First-principles data

Task: estimate the r2SCAN+D3(BJ) result for ordered Zn$_{0.25}$Hg$_{0.75}$P$_2$ (C2/m).
Answer: d$_{min}$(Hg–first shell) 2.473 Å and longest Hg–X distance (X = first-shell neighbor) 2.486 Å